First-principles data

| Formula | Case | Method | Remark | Energy of dissociation at 0 K [eV] |
|---|---|---|---|---|
| bond cleavage in isolated SiF3(O2CH)⁻ giving SiF3⁻ + O2CH | - | ωB97M-V//ωB97X-D3(BJ) | not checked against measurements | 3.42 |
| dissociation of MoH(CO)⁻ into Mo(CO)⁻ and H in the gas phase | - | ωB97M-V//ωB97X-D3(BJ) | not checked against measurements; a ground state's spin is unsure; spin-contaminated | 2.97 |
| gas-phase dissociation RuCp(SiH3)(CO)⁺ → RuCp(CO)⁺ + SiH3 | - | ωB97M-V//ωB97X-D3(BJ) | not checked against measurements | 2.67 |
| gas-phase bond cleavage in BClI⁻ yielding BCl + I⁻ | - | ωB97M-V//ωB97X-D3(BJ) | not checked against measurements | 0.52 |
| the gas-phase dissociation GeH2(thf)⁺ → GeH2 + THF⁺ | thf: tetrahydrofuran | ωB97M-V//ωB97X-D3(BJ) | not checked against measurements | 2.90 |
| gas-phase dissociation GeMe2(tBu)⁻ → GeMe2⁻ + tBu | - | ωB97M-V//ωB97X-D3(BJ) | not checked against measurements | 2.52 |
| gas-phase dissociation C2F5Cl⁻ (much stretched) → CF3CFCl⁻ + F | parent molecule: chloropentafluoroethane | ωB97M-V//ωB97X-D3(BJ) | not checked against measurements | 3.49 |
| unimolecular decomposition of the isolated CoBr(CO)3 cation to CoBr(CO)2 + CO⁺ | - | ωB97M-V//ωB97X-D3(BJ) | not checked against measurements; a ground state's spin is unsure | 6.65 |